PBEsol on HSE06 geometries predicts that a Sc-for-Al substitution next to a Ti-for-Al substitution (Sc_Al–Ti_Al) in wurtzite aluminium nitride (space group P6₃mc, #186) (charge -1, spin 1, about Cs symmetry, nucleus: Al with 4 N at 1.86 to 1.90 Å, 2.92 Å from the atom with the most spin, mean of 2 alike) (remark: the isotropic part lacks core polarization) has an isotropic ²⁷Al hyperfine coupling a of 7.89 MHz and an axial ²⁷Al hyperfine coupling b (A∥ = a + 2b) of 0.44 MHz. r²SCAN on HSE06 geometries gives a F-for-O substitution next to a Hf-for-Al substitution (F_O–Hf_Al) in theta-aluminum(III) oxide (charge -1, spin 1/2, on the O site with 3 Al at a mean 1.83 Å and the Al site with 6 O at a mean 1.93 Å, about C1 symmetry, nucleus: Al with 6 O at 1.85 to 1.98 Å, 3.15 Å from the atom with the most spin) (remark: the isotropic part lacks core polarization) an isotropic ²⁷Al hyperfine coupling a of 30.5 MHz and an axial ²⁷Al hyperfine coupling b (A∥ = a + 2b) of 1.15 MHz.